Computed values

| formula | case | method | remark | result |
|---|---|---|---|---|
| bare anatase TiO2(101) | Cl atom (bonded to Ti) of intact adsorbed TiCl4, coverage 0.86 per nm² | r²SCAN ΔSCF on r²SCAN+rVV10 geometries | its lab check passed, but had no case like this | core-level Cl 2p3/2 binding energy (from the vacuum level of the adsorbate-free surface, calibrated to one measured line) 203.37 eV |
| amorphous indium gallium zinc oxide with an atomic ratio of In:Ga:Zn = 2:1:3 | O atom (bonded to 1 In and 2 Zn; to 1 In and 3 Zn without the defect; 3.08 Å from the defect) at an O vacancy (charge 0; the missing O was bonded to 2 In and 2 Zn; nearest metals In at 1.3 Å, Zn at 2.1 Å, In at 2.4 Å, Zn at 3.1 Å and Zn at 3.1 Å) | r²SCAN | such values missed their lab check; a learned potential made the glass | quadrupole coupling C_Q of ¹⁷O 4.79 MHz; field-gradient asymmetry η 0.54 |